formula & case & method & remark & result \\
\hline
the reaction Al(Me-amd)Cl2* → AlCl2* + Me-amd* on Al/Ni-terminated NiAl(110) & Me-amd: N,N'-dimethylacetamidinate & harmonic transition-state theory on rev-vdW-DF2 & this method missed its lab check on barriers & log10(k$_{f}$/s⁻¹) at 200 °C 8.2; log10(k$_{f}$/s⁻¹) at 300 °C 8.9; log10(k$_{f}$/s⁻¹) at 400 °C 9.4; log10(k$_{rev}$/s⁻¹) at 300 °C, per site at unit coverages 11.5; log10 of the reactive sticking coefficient at 300 °C 0.0 \\
reaction of adsorbed AlF with adsorbed H to form adsorbed Al and adsorbed HF on Mo(111) & - & harmonic transition-state theory on rev-vdW-DF2 & this method missed its lab check on barriers & base-10 logarithm of the per-site forward rate constant in s⁻¹ at 200 °C and unit coverages -8.4; base-10 logarithm of the per-site forward rate constant in s⁻¹ at 300 °C and unit coverages -4.5; base-10 logarithm of the per-site forward rate constant in s⁻¹ at 400 °C and unit coverages -1.9; log10(k$_{rev}$/s⁻¹) at 300 °C, per site at unit coverages 10.0 \\
the reaction CH3* → CH2* + H* on Al-terminated RuAl(100) & - & harmonic transition-state theory on optB88-vdW//rev-vdW-DF2 & the same calculation in rev-vdW-DF2 missed its lab check on barriers & log10(k$_{f}$/s⁻¹) at 200 °C -8.2; log10(k$_{f}$/s⁻¹) at 300 °C -4.7; log10(k$_{f}$/s⁻¹) at 400 °C -2.2; log10(k$_{rev}$/s⁻¹) at 300 °C, per site at unit coverages 1.6 \\
the reaction AlCl3* + ScCl3* → AlCl4* + ScCl2* on Al/Sc-terminated Al3Sc(111) & - & harmonic transition-state theory on rev-vdW-DF2 & this method missed its lab check on barriers; only an estimate, as no saddle converged; further bonds break past the saddle & base-10 logarithm of the per-site forward rate constant in s⁻¹ at 200 °C and unit coverages -0.9; base-10 logarithm of the per-site forward rate constant in s⁻¹ at 300 °C and unit coverages 1.5; base-10 logarithm of the per-site forward rate constant in s⁻¹ at 400 °C and unit coverages 3.3 \\
the reaction SiCl* → Cl* + Si* on Si/Ti-terminated C54-TiSi2(131) (axes a < b < c) & - & harmonic transition-state theory on RPBE//rev-vdW-DF2 & the saddle is mainly another motion than the bond's breaking & log10(k$_{f}$/s⁻¹) at 200 °C 12.0; log10(k$_{f}$/s⁻¹) at 300 °C 12.0; log10(k$_{f}$/s⁻¹) at 400 °C 12.0; log10(k$_{rev}$/s⁻¹) at 300 °C, per site at unit coverages 3.8 \\
NH$_{3}$(ads) → NH$_{2}$(ads) + H(ads) on the Pt(111) surface & - & harmonic transition-state theory on r2SCAN+rVV10//rev-vdW-DF2 & the same calculation in rev-vdW-DF2 missed its lab check on barriers & log10(k$_{f}$/s⁻¹) at 200 °C -0.7; log10(k$_{f}$/s⁻¹) at 300 °C 1.6; log10(k$_{f}$/s⁻¹) at 400 °C 3.3; log10(k$_{rev}$/s⁻¹) at 300 °C, per site at unit coverages 5.4; log10 of the reactive sticking coefficient at 300 °C -2.6 \\
the reaction RuO(OH)* + H* → RuO* + H2O* on Ru(10-15) & - & harmonic transition-state theory on rev-vdW-DF2 & this method missed its lab check on barriers & base-10 logarithm of the per-site forward rate constant in s⁻¹ at 200 °C and unit coverages -1.7; base-10 logarithm of the per-site forward rate constant in s⁻¹ at 300 °C and unit coverages 1.0; base-10 logarithm of the per-site forward rate constant in s⁻¹ at 400 °C and unit coverages 2.9; log10(k$_{rev}$/s⁻¹) at 300 °C, per site at unit coverages 4.2 \\
dissociation of adsorbed MoNF$_{5}$ into adsorbed MoF$_{5}$ and N on Mo/N-terminated β-Mo$_{2}$N(001) & - & harmonic transition-state theory on r2SCAN+rVV10//rev-vdW-DF2 & the same calculation in rev-vdW-DF2 missed its lab check on barriers; may include the slab's own magnetism & log10(k$_{f}$/s⁻¹) at 200 °C 3.7; log10(k$_{f}$/s⁻¹) at 300 °C 5.2; log10(k$_{f}$/s⁻¹) at 400 °C 6.3; log10(k$_{rev}$/s⁻¹) at 300 °C, per site at unit coverages -7.4 \\
breakdown of H$_{2}$ already adsorbed on mixed hafnium/nitrogen-terminated HfN(100) into 2 adsorbed hydrogen atoms & - & harmonic transition-state theory on RPBE//rev-vdW-DF2 & the program warned about an electronic state & log10(k$_{f}$/s⁻¹) at 200 °C 6.5; log10(k$_{f}$/s⁻¹) at 300 °C 7.4; log10(k$_{f}$/s⁻¹) at 400 °C 8.0; log10(k$_{rev}$/s⁻¹) at 300 °C, per site at unit coverages 1.3; log10 of the reactive sticking coefficient at 300 °C -6.9 \\
CH$_{2}$CHCHC(ads) → CHCHCHC(ads) + H(ads) on Al-terminated θ-phase CuAl$_{2}$(001) & - & harmonic transition-state theory on r2SCAN+rVV10//rev-vdW-DF2 & the same calculation in rev-vdW-DF2 missed its lab check on barriers & log10(k$_{f}$/s⁻¹) at 200 °C -1.7; log10(k$_{f}$/s⁻¹) at 300 °C 1.0; log10(k$_{f}$/s⁻¹) at 400 °C 2.8; log10(k$_{rev}$/s⁻¹) at 300 °C, per site at unit coverages 5.2 \\
the reaction SiCH3* + H* → CH4* + Si* on Cu(111) & - & harmonic transition-state theory on r2SCAN+rVV10//rev-vdW-DF2 & the same calculation in rev-vdW-DF2 missed its lab check on barriers; only an estimate, as no saddle converged & base-10 logarithm of the per-site forward rate constant in s⁻¹ at 200 °C and unit coverages -8.9; base-10 logarithm of the per-site forward rate constant in s⁻¹ at 300 °C and unit coverages -5.2; base-10 logarithm of the per-site forward rate constant in s⁻¹ at 400 °C and unit coverages -2.6; log10(k$_{rev}$/s⁻¹) at 300 °C, per site at unit coverages -1.2 \\
the reaction SiClF* → SiF* + Cl* on Si-terminated CoSi2(111) & - & harmonic transition-state theory on RPBE//rev-vdW-DF2 & - & log10(k$_{f}$/s⁻¹) at 200 °C 3.3; log10(k$_{f}$/s⁻¹) at 300 °C 4.9; log10(k$_{f}$/s⁻¹) at 400 °C 6.1; log10(k$_{rev}$/s⁻¹) at 300 °C, per site at unit coverages 5.7 \\
reaction Ir(CH3NC(CH2)NCH3)(CO)2* → Ir(CO)2* + CH3NC(CH2)NCH3* on Si-terminated IrSi(011) (axes b < a < c) & - & harmonic transition-state theory on optB88-vdW//rev-vdW-DF2 & the same calculation in rev-vdW-DF2 missed its lab check on barriers & log10(k$_{f}$/s⁻¹) at 200 °C 8.0; log10(k$_{f}$/s⁻¹) at 300 °C 8.9; log10(k$_{f}$/s⁻¹) at 400 °C 9.5; log10(k$_{rev}$/s⁻¹) at 300 °C, per site at unit coverages 4.6 \\
Ir(CH$_{2}$CHCH$_{2}$)$_{2}$* → Ir(CH$_{2}$CHCH$_{2}$)* + CH$_{2}$CHCH$_{2}$* on Ir(111) & - & harmonic transition-state theory on r2SCAN+rVV10//rev-vdW-DF2 & the same calculation in rev-vdW-DF2 missed its lab check on barriers; the saddle is mainly another motion than the bond's breaking & log10(k$_{f}$/s⁻¹) at 200 °C 6.4; log10(k$_{f}$/s⁻¹) at 300 °C 7.5; log10(k$_{f}$/s⁻¹) at 400 °C 8.3; log10(k$_{rev}$/s⁻¹) at 300 °C, per site at unit coverages 4.5 \\
the reaction SiFI3* → SiI3* + F* on Ru/Si-terminated CsCl-type RuSi(110) & - & harmonic transition-state theory on rev-vdW-DF2 & this method missed its lab check on barriers; only an estimate, as no saddle converged; further bonds break past the saddle & log10(k$_{f}$/s⁻¹) at 200 °C 9.5; log10(k$_{f}$/s⁻¹) at 300 °C 10.2; log10(k$_{f}$/s⁻¹) at 400 °C 10.6; log10(k$_{rev}$/s⁻¹) at 300 °C, per site at unit coverages 1.7; log10 of the reactive sticking coefficient at 300 °C 0.0 \\
reaction chain-C6* → CCCCC* + C* on Si-terminated PtSi(011) (axes b < a < c) & chain-C6: a chain of bare carbon atoms & harmonic transition-state theory on optB88-vdW//rev-vdW-DF2 & the same calculation in rev-vdW-DF2 missed its lab check on barriers & log10(k$_{f}$/s⁻¹) at 200 °C -15.6; log10(k$_{f}$/s⁻¹) at 300 °C -10.8; log10(k$_{f}$/s⁻¹) at 400 °C -7.4; log10(k$_{rev}$/s⁻¹) at 300 °C, per site at unit coverages 5.5 \\
surface decomposition of SiH$_{3}$* to SiH$_{2}$* + H* on the Si termination of tetragonal-phase WSi$_{2}$(112) & - & harmonic transition-state theory on RPBE//rev-vdW-DF2 & no saddle, as the path falls straight to the products & log10(k$_{f}$/s⁻¹) at 200 °C 6.6; log10(k$_{f}$/s⁻¹) at 300 °C 7.5; log10(k$_{f}$/s⁻¹) at 400 °C 8.0; log10(k$_{rev}$/s⁻¹) at 300 °C, per site at unit coverages 6.0 \\
the reaction CHOH* → COH* + H* on Al-terminated Al3Ti(110) & - & harmonic transition-state theory on RPBE//rev-vdW-DF2 & - & log10(k$_{f}$/s⁻¹) at 200 °C 9.1; log10(k$_{f}$/s⁻¹) at 300 °C 9.8; log10(k$_{f}$/s⁻¹) at 400 °C 10.3; log10(k$_{rev}$/s⁻¹) at 300 °C, per site at unit coverages 10.5 \\
Al(CH$_{3}$)F(ads) → AlF(ads) + CH$_{3}$(ads) on mixed-terminated (Al/Ir) IrAl(110) & - & harmonic transition-state theory on rev-vdW-DF2 & this method missed its lab check on barriers & log10(k$_{f}$/s⁻¹) at 200 °C 4.3; log10(k$_{f}$/s⁻¹) at 300 °C 5.8; log10(k$_{f}$/s⁻¹) at 400 °C 6.9; log10(k$_{rev}$/s⁻¹) at 300 °C, per site at unit coverages 5.9 \\
reaction Ta(N(CH3)2)(NH)* → Ta(N(CH3)2)N* + H* on N-terminated ε-TaN(10-11) & - & harmonic transition-state theory on rev-vdW-DF2 & this method missed its lab check on barriers & log10(k$_{f}$/s⁻¹) at 200 °C 7.7; log10(k$_{f}$/s⁻¹) at 300 °C 8.8; log10(k$_{f}$/s⁻¹) at 400 °C 9.6; log10(k$_{rev}$/s⁻¹) at 300 °C, per site at unit coverages 0.5 \\
hydrogen loss from adsorbed CHNH (CHNH* → HCN* + H*) on the Mo/Si-terminated (110) slab of tetragonal MoSi$_{2}$ & - & harmonic transition-state theory on RPBE//rev-vdW-DF2 & - & log10(k$_{f}$/s⁻¹) at 200 °C 1.1; log10(k$_{f}$/s⁻¹) at 300 °C 3.3; log10(k$_{f}$/s⁻¹) at 400 °C 4.8; log10(k$_{rev}$/s⁻¹) at 300 °C, per site at unit coverages 4.2 \\
the reaction CHCHCHCHCHCH* → CHCHCHCHCHC* + H* on Rh(111) & - & harmonic transition-state theory on rev-vdW-DF2 & this method missed its lab check on barriers & log10(k$_{f}$/s⁻¹) at 200 °C 10.4; log10(k$_{f}$/s⁻¹) at 300 °C 10.9; log10(k$_{f}$/s⁻¹) at 400 °C 11.3; log10(k$_{rev}$/s⁻¹) at 300 °C, per site at unit coverages 8.0 \\
conversion of Ta(CH$_{3}$C(CH$_{2}$)CH$_{3}$)Br$_{4}$* to TaBr$_{4}$* plus CH$_{3}$C(CH$_{2}$)CH$_{3}$* on the Al$_{3}$Ta(110) slab terminated by aluminum & - & harmonic transition-state theory on RPBE//rev-vdW-DF2 & - & log10(k$_{f}$/s⁻¹) at 200 °C 10.8; log10(k$_{f}$/s⁻¹) at 300 °C 11.2; log10(k$_{f}$/s⁻¹) at 400 °C 11.5; log10(k$_{rev}$/s⁻¹) at 300 °C, per site at unit coverages -1.9 \\
H loss from cyclo[C(CHCH$_{2}$)CHCHCHCH]* to the surface, giving cyclo[C(CHCH)CHCHCHCH]* + H*, on Ni(111) & - & harmonic transition-state theory on r2SCAN+rVV10//rev-vdW-DF2 & the same calculation in rev-vdW-DF2 missed its lab check on barriers & log10(k$_{f}$/s⁻¹) at 200 °C 7.2; log10(k$_{f}$/s⁻¹) at 300 °C 8.2; log10(k$_{f}$/s⁻¹) at 400 °C 8.9; log10(k$_{rev}$/s⁻¹) at 300 °C, per site at unit coverages 7.3 \\